DFT results

According to rev-vdW-DF2, the band of the O-H stretch of OH bonded to Hf and Zr (one mode per cell) at the reacting site after the step Zr-O-H* + HfCl4 → Zr-O-HfCl3* + HCl (earlier: ZrCl4 binds at O-H and loses Cl as HCl, then H2O replaces the grafted group's Cl with OH, releasing HCl (three times)) on α-cristobalite SiO2(101) with 4.9 single silanols per nm² (1.6 nm² cell) (remark: such values missed their lab check in r2SCAN+rVV10; the product may have lower forms) has an ω<sub>harm</sub> of 3665 cm-1.